GdRu2P2 (space group I4/mmm), (001) surface by PET-MAD => transition-state energy for N2 dissociation (MLIP energies and geometries) 1.02 eV, MLIP molecular adsorption energy of N2 (MLIP-relaxed structures) -0.96 eV, dissociative adsorption energy of N2 with fragments on neighboring sites, relaxed and evaluated with a machine-learned potential -1.26 eV
CaPtSi (space group I41md), (112) surface by PET-MAD => transition-state energy for N2 dissociation (MLIP energies and geometries) 1.70 eV, MLIP molecular adsorption energy of N2 (MLIP-relaxed structures) -0.20 eV, dissociative adsorption energy of N2 with fragments on neighboring sites, relaxed and evaluated with a machine-learned potential -0.97 eV
ErScIr2 (space group Fm-3m), (110) surface by PET-MAD => transition-state energy for N2 dissociation (MLIP energies and geometries) 0.36 eV, MLIP molecular adsorption energy of N2 (MLIP-relaxed structures) -0.77 eV, dissociative adsorption energy of N2 with fragments on neighboring sites, relaxed and evaluated with a machine-learned potential -0.51 eV
Ca3 Cu2 Li3 P2 (space group R3m, No. 160), (0001) face by PET-MAD => transition-state energy for N2 dissociation (MLIP energies and geometries) 1.17 eV, MLIP molecular adsorption energy of N2 (MLIP-relaxed structures) -0.49 eV, dissociative adsorption energy of N2 with fragments on neighboring sites, relaxed and evaluated with a machine-learned potential -0.46 eV
Ir1 La1 Si1 (space group I41md, No. 109), (112) face by PET-MAD => transition-state energy for N2 dissociation (MLIP energies and geometries) 0.31 eV, MLIP molecular adsorption energy of N2 (MLIP-relaxed structures) -0.79 eV, dissociative adsorption energy of N2 with fragments on neighboring sites, relaxed and evaluated with a machine-learned potential -0.57 eV
P1 Ru1 Ti1 (space group P-62m, No. 189), (11-21) face by PET-MAD => transition-state energy for N2 dissociation (MLIP energies and geometries) 0.13 eV, MLIP molecular adsorption energy of N2 (MLIP-relaxed structures) -0.59 eV, dissociative adsorption energy of N2 with fragments on neighboring sites, relaxed and evaluated with a machine-learned potential -1.53 eV
Mo4 P5 Re1 (space group Amm2, No. 38), (001) face by PET-MAD => transition-state energy for N2 dissociation (MLIP energies and geometries) 0.61 eV, MLIP molecular adsorption energy of N2 (MLIP-relaxed structures) -1.16 eV, dissociative adsorption energy of N2 with fragments on neighboring sites, relaxed and evaluated with a machine-learned potential -0.69 eV
In1 Ni2 Sc2 (space group P4/mbm, No. 127), (201) face by PET-MAD => transition-state energy for N2 dissociation (MLIP energies and geometries) -0.11 eV, MLIP molecular adsorption energy of N2 (MLIP-relaxed structures) -1.03 eV, dissociative adsorption energy of N2 with fragments on neighboring sites, relaxed and evaluated with a machine-learned potential -2.10 eV